DFT results

formula, system, theory, remark, result
amorphous InGaZnO4 of low density (5.53 g/cm³), "O atom (bonded to 1 In, 1 Ga and 2 Zn; 3.38 Å from the defect) at interstitial H (charge -1; as H on metal; nearest metals Zn at 1.6 Å, In at 2.0 Å, Zn at 3.2 Å, Zn at 3.3 Å and In at 3.7 Å)", r²SCAN, "not checked against measurements; a learned potential made the glass; usually not the lowest form at this charge; without the cell's charged background, about 0.2 eV higher per unit of positive charge; with the core hole its sign may differ", "initial-state O 1s binding energy relative to the average for oxygen in the defect-free film 0.03 eV; O 1s binding energy shift without final-state effects, relative to the same atom in the absence of the defect 0.03 eV"
amorphous oxide of In and Ga in the atomic ratio 1:1, "O atom (bonded to 1 In and 2 Ga; 3.65 Å from the defect) at an O vacancy holding one H (charge -1; as H on metal; the missing O was bonded to 4 In; nearest metals In at 2.1 Å, In at 2.3 Å, In at 2.3 Å, In at 2.6 Å and Ga at 3.1 Å)", r²SCAN, "not checked against measurements; a learned potential made the glass; it may ionize in a larger cell; metals trap two of the electrons, and in HSE06 such forms are almost never as stable as charge +1; without the cell's charged background, about 0.2 eV higher per unit of positive charge; with the core hole its sign may differ", "initial-state O 1s binding energy relative to the average for oxygen in the defect-free film -0.32 eV; O 1s binding energy shift without final-state effects, relative to the same atom in the absence of the defect -0.37 eV"
amorphous In-Ga oxide (In:Ga = 3:1), "O atom (neighbours In at 2.00 Å (which has 5 O), In at 2.07 Å (5 O), In at 2.10 Å (6 O)), defect-free, quenched sample 2", r²SCAN, not checked against measurements; a learned potential made the glass, initial-state O 1s binding energy relative to the average for oxygen in the defect-free film -0.29 eV
amorphous In-Ga-Zn oxide (In:Ga:Zn = 4:2:3), "O atom (bonded to 2 In and 1 Zn; 2.91 Å from the defect) at an O vacancy holding two H (charge +2; as one H on metal and a hydroxyl; the missing O was bonded to 1 In, 1 Ga and 2 Zn; nearest metals Ga at 1.8 Å, Zn at 2.1 Å, In at 2.5 Å, Zn at 2.9 Å and Zn at 3.5 Å)", r²SCAN, "not checked against measurements; a learned potential made the glass; without the cell's charged background, about 0.2 eV higher per unit of positive charge; with the core hole its sign may differ", "initial-state O 1s binding energy relative to the average for oxygen in the defect-free film -0.11 eV; O 1s binding energy shift without final-state effects, relative to the same atom in the absence of the defect 0.21 eV"
amorphous oxide of In and Zn in the atomic ratio 1:3, "O atom (bonded to 1 In and 3 Zn; to 4 Zn without the defect; 3.23 Å from the defect) at an O vacancy holding two H (charge +2; as one H on metal and a hydroxyl; the missing O was bonded to 1 In and 3 Zn; nearest metals Zn at 1.9 Å, Zn at 1.9 Å, In at 2.4 Å, Zn at 2.5 Å and Zn at 3.0 Å)", r²SCAN, "not checked against measurements; a learned potential made the glass; without the cell's charged background, about 0.2 eV higher per unit of positive charge; with the core hole its sign may differ", "initial-state O 1s binding energy relative to the average for oxygen in the defect-free film 0.23 eV; O 1s binding energy shift without final-state effects, relative to the same atom in the absence of the defect 0.28 eV"
amorphous-phase Ga2O3, "O atom (bonded to 3 Ga; 3.39 Å from the defect) at an O vacancy holding one H (charge +1; as H on metal; the missing O was bonded to 3 Ga; nearest metals Ga at 1.7 Å, Ga at 1.9 Å, Ga at 2.5 Å, Ga at 3.1 Å and Ga at 3.5 Å)", r²SCAN, "not checked against measurements; a learned potential made the glass; without the cell's charged background, about 0.2 eV higher per unit of positive charge; with the core hole its sign may differ", "initial-state O 1s binding energy relative to the average for oxygen in the defect-free film -0.11 eV; O 1s binding energy shift without final-state effects, relative to the same atom in the absence of the defect -0.25 eV"
amorphous oxide of Ga and Zn in the atomic ratio 1:1, "O atom (neighbours Ga at 1.83 Å (which has 4 O), Zn at 1.94 Å (4 O), Zn at 2.02 Å (4 O); 3.4 Å from the defect) at an O vacancy (charge 0; the missing O was bonded to 1 Ga and 3 Zn; nearest metals Ga at 1.6 Å, Zn at 1.8 Å, Zn at 2.5 Å, Zn at 2.7 Å and Ga at 3.6 Å)", r²SCAN, not checked against measurements; a learned potential made the glass; with the core hole its sign may differ, "initial-state O 1s binding energy relative to the average for oxygen in the defect-free film -0.95 eV; O 1s binding energy shift without final-state effects, relative to the same atom in the absence of the defect -0.42 eV"
amorphous InGaZnO_x (In/Ga/Zn molar ratio 10/1/1), "O atom (bonded to 3 In; 3.06 Å from the defect) at interstitial H (charge +1; as a hydroxyl; nearest metals In at 2.5 Å, In at 2.7 Å, Zn at 2.7 Å, In at 2.9 Å and In at 3.1 Å)", r²SCAN, "not checked against measurements; a learned potential made the glass; without the cell's charged background, about 0.2 eV higher per unit of positive charge; with the core hole its sign may differ", "initial-state O 1s binding energy relative to the average for oxygen in the defect-free film 0.30 eV; O 1s binding energy shift without final-state effects, relative to the same atom in the absence of the defect 0.04 eV"